Computed values

a mean-field microkinetic model on r²SCAN+rVV10//rev-vdW-DF2 (worse than guessing on published processes) predicts that thermal ALD of CoSi on Co/Si-terminated CoSi(100) from Co(CH2CHCH2)(CO)3, then SiH3CH3 (doses: 10 Pa for 2 s then 100 Pa for 10 s, with 5 s purges) (remark: this model missed its lab check; growth from the precursor alone may be false; the model has no sink for the precursor's carbon, so any that stays limits growth; the slab's lower magnetic state isn't used; no growth of CoSi, with solid SiC favoured; that may be false, as this functional puts deposition too far uphill; not yet steady) has a net growth per cycle of cobalt at a deposition temperature of 100 °C of 0.064 atoms/nm² and a net growth per cycle of silicon at a deposition temperature of 100 °C of 0.13 atoms/nm². a mean-field microkinetic model on RPBE//rev-vdW-DF2 (worse than guessing on published processes) predicts that thermal ALD of CoSi2 on Si-terminated CoSi2(111) from CoCp(CO)2, then SiH3Cl (doses: 10 Pa for 2 s then 100 Pa for 10 s, with 5 s purges) (remark: this model missed its lab check; growth from the precursor alone may be false; the model has no sink for the precursor's carbon, so any that stays limits growth; some by-products' volatility is assumed; no growth of CoSi2; that may be false, as this functional puts deposition too far uphill; not yet steady) has a net growth per cycle of cobalt at a deposition temperature of 300 °C of 0.00 atoms/nm² and a net growth per cycle of silicon at a deposition temperature of 300 °C of 0.029 atoms/nm².